DFT results

formula  space group  functional  weight gain in the first step of nickel uptake [%]
Sc5O2  C2/m  DFT (r2SCAN)  27.9